Computed values

| Formula | Symmetry | Case | Functional | Remark | Conduction band minimum below the vacuum level [eV] | measured |
|---|---|---|---|---|---|---|
| orthorhombic W2SSe3 | Pmn21, no. 31 | 2D form, 3 layers | DFT-LDA | doubtful | 4.58 | - |
| (1 1 0) ZB GaAs surface | - | 8.0 Å film | r2SCAN meta-GGA | - | 3.96 | electron affinity 4.07 eV (single crystal, (110) face, photoelectric threshold minus gap) |
| akimotoite (MgSiO3) | R-3 | (0001) surface, 18.3 Å film | GGA-PBEsol | - | 0.97 | - |
| (0 0 1) monoclinic Ga2Ge2O7 surface | C2/c, no. 15 | 13.9 Å film | HSE06@PBE | - | 4.29 | - |
| rhombohedral Sb2Se3 | - | 2D form, 2 layers | PBE+D3(BJ) | - | 4.90 | Sb2Se3 (Pnma): electron affinity 4.15 eV |
| (11-20) CuPt-ordered InAlP2 surface | R3m, no. 160 | 4.0 Å film | PBE+D3(BJ) | - | 3.69 | - |
| (10-10) wurtzite InN surface | P63mc, no. 186 | 6.1 Å film | GGA-PBEsol | - | 4.62 | InN (P63mc): electron affinity 5.8 eV |
| monoclinic WMo2S3Se3 | Cm, no. 8 | 2D form, 2 layers | PBE+D3(BJ) | doubtful | 3.77 | - |
| (0 0 1) monoclinic ZnWO4 surface | - | 10.0 Å film | HSE06@PBE | - | 3.95 | - |
| cubic Ag2O | Pn-3m | (111) surface, 10.9 Å film | GGA-PBEsol | - | 4.65 | - |
| cubic Na3SbSe4 | I-43m | (001) surface, 7.4 Å film | r2SCAN+D4 | - | 4.26 | - |
| orthorhombic SiP | - | 2D form, 1 layer | LAK | - | 3.73 | - |
| (0 1 0) monoclinic GeSiN2O surface | Cm, no. 8 | 7.5 Å film | PBE+D3 | - | 4.91 | - |
| 2H-SnS2 | - | 2D form, 1 layer | LDA+SOC | - | 5.49 | SnS2 (P-3m1): electron affinity 4.16 eV (single crystal, 300 K, slight surface contamination, possible band bending, XPS and IPES) |
| rhombohedral GaTe | R3m, no. 160 | 2D form, 1 layer | PBE+D3(BJ) | - | 3.79 | - |
| (11-20) trigonal In2AlPSb2 surface | P3m1, no. 156 | 6.5 Å film | GGA-PBEsol | - | 4.62 | - |